DFT results

Task: estimate the r2SCAN+rVV10 result for the reaction MoO2Cl2 → MoO2Cl* + Cl* at a full inhibitor layer of butylphosphonic acid (bound by BuPO3H2 → PC4H10O3* + H*; 2.8 per nm²) on wurtzite CoO(0001) with 5.7 bridging OH per nm² (a model of cobalt's native oxide) (1.40 nm² cell).
Answer: Bader net atomic charge of the reacting Co at the saddle point 1.29 e, Bader net atomic charge of the reacting O at the saddle point -1.30 e, Bader net atomic charge of the reacting Mo at the saddle point 2.62 e and Bader net atomic charge of the reacting Cl at the saddle point -0.64 e